Calculated properties

With r2SCAN+rVV10, we obtain for Si-doped polar orthorhombic Hf0.75Zr0.25O2 (Pca2₁) with Si on 6.25% of cation sites (all stresses relaxed to zero, one SQS model Hf23Zr7Si2O64, homogeneous (not domain-wall) switching with polar and spacer layers swapped) an average displacement of the anions with respect to the cations of 0.440 Å and an effective anion charge averaged over the switching path of -1.92 e.

With B3LYP-D4/C-PCM, we obtain for the intermediate on the aqueous HO2⁻ oxidation pathway for the Si-Ge bond of the SiH2(GeH3)-GeH3 cluster representing SiGe (6 further explicit waters, etchant at 1 mol/L, multistep oxidation; at this point: adduct) a Si–Ge(leaving group) distance of 2.545 Å, a Si-O bond length (entering group) of 1.898 Å and a ∠(new ligand–central atom–leaving group) of 172 degrees.

Calculations on C2H4* + O* -> CH2CH* + OH* on Rh (100) with rev-vdW-DF2 (remark: this method missed its lab check) yield a reaction barrier referenced to the separately adsorbed reactants of 1.07 eV.

Calculations on the etch step (*C)2(*CF)CF + F(g) → (*C)(*CF)CF2 + *C• (F• breaking the C-C back bond) on F-saturated diamond(100)-(2×1) dimer rows, one F per dimer atom (periodic surface cell, 1.01 nm² in area) with r2SCAN+rVV10 yield a ZPE correction to Ea (from the adsorbed state) of -0.02 eV, a ZPE(TS) − ZPE(separated reactants) of -0.02 eV, a zero-point vibrational energy correction to the adsorption energy before reaction of 0.01 eV and a zero-point energy correction to the reaction energy, from separated reactants to product of 0.06 eV.

With ωB97M-V//ωB97X-D3(BJ), we obtain for the protonolysis reaction WF6 + CH3C(O)OH → W(CH3C(O)O)F5 + HF in the gas phase (remark: this method missed its lab check on transition metals' reaction enthalpies) a molar reaction enthalpy ΔrH at T = 298 K of 41.7 kJ mol⁻¹, a ΔGr at 1 bar and 100 °C of 43.7 kJ mol⁻¹, a ΔGr at 1 bar and 200 °C of 44.6 kJ mol⁻¹, a ΔGr at 1 bar and 300 °C of 45.4 kJ mol⁻¹ and a ΔGr at 1 bar and 400 °C of 46.2 kJ mol⁻¹.

With optB88-vdW on rev-vdW-DF2 geometries, we obtain for an ordered monolayer of the alkyne C12H5F17 (R-C≡CH → RCC* + ½ H2, R = 1H,1H,2H,2H-perfluorodecyl) on adsorbate-free Ru(0001) surface (2.27 × 10¹⁴ molecules/cm², 1 per cell) (remark: not checked against measurements; noisy by about 0.05 eV) a bare-substrate work function of 5.32 eV.

Calculations on an O atom (bonded to 1 In and 2 Ga; 2.25 Å from the defect) at interstitial H (charge -1; as a hydroxyl; nearest metals Ga at 2.6 Å, In at 2.6 Å, In at 2.6 Å, Ga at 3.1 Å and In at 3.2 Å) in In-Ga-O in the amorphous phase (In:Ga at. ratio 1:1) with r2SCAN meta-GGA (remark: not checked against measurements; a learned potential made the glass; it may ionize in a larger cell; metals trap two of the electrons, and in HSE06 such forms are almost never as stable as charge +1; includes a lasting rearrangement of the glass; without the cell's charged background, about 0.2 eV higher per unit of positive charge; with the core hole its sign may differ) yield an initial-state ΔBE(O 1s) vs. the O mean in the defect-free film of 0.00 eV and an initial-state contribution to the O 1s binding energy shift, referenced to the same atom with no defect present of 0.13 eV.

Calculations on outward diffusion of H at the Pd(111) surface (the most weakly bound atom of an adsorbed layer of 15.1 H atoms/nm² (9 per cell), with the others left on the surface, from its most stable site 2.15 to 4.3 Å deep to that up to 2.15 Å deep) with r2SCAN+rVV10 on rescaled rev-vdW-DF2 geometries (remark: not checked against measurements) yield a zero-point-exclusive overall barrier height of 0.14 eV.

With HSE06 on r2SCAN geometries, we obtain for an O atom (bonded to 4 In at 2.09 to 2.34 Å) in In-Ga-O in the amorphous phase (In:Ga at. ratio 3:1) (pristine, quenched model 6) (remark: such values missed their lab check; a learned potential made the glass) a ¹⁷O quadrupole coupling C_Q (eQV_zz/h) of 3.00 MHz.

Calculations on the reaction Al(CH3CH(CH2)CH3)(hfac)* → Al(hfac)* + CH3CH(CH2)CH3* on Al/Cu-terminated η2-CuAl(001) (axes b < c < a) (hfac: hexafluoroacetylacetonate) with harmonic transition-state theory on r2SCAN+rVV10//rev-vdW-DF2 (remark: the same calculation in rev-vdW-DF2 missed its lab check on barriers) yield a lg(k_fwd/s⁻¹) at 200 °C of -7.2, a lg(k_fwd/s⁻¹) at 300 °C of -3.6, a lg(k_fwd/s⁻¹) at 400 °C of -1.2 and a log10(k_rev/s⁻¹) at 300 °C, per site at unit coverages of 2.8.

With r2SCAN meta-GGA, we obtain for interstitial H in non-crystalline In-Sn oxide of metal ratio In:Sn = 1:1 (site-averaged) (remark: a learned potential made the glass; not checked against measurements; some of its traps are shallow in r2SCAN, and may ionise in a larger cell) a reaction energy ΔE for converting the hydride to OH beside two trapped electrons in the -1 charge state of -1.09 eV.

With PW6B95-D3(BJ)//ωB97X-D3(BJ), we obtain for the gas-phase reaction HfCp2Cl2 + Si(NH2)4 → Hf(NH2)CpCl2 + Si(NH2)3(cyclo[CHCHCHCHCH]) (second reactant: a molecular model of an amino group; surface modeled: silicon nitride) (remark: not checked against measurements; the saddle lies below the separated products; another of the model's groups binds in the highest saddle, which may lie too low) an enthalpy of activation at 298 K (singlet pathway, from separated reactants) of 105.1 kJ mol⁻¹.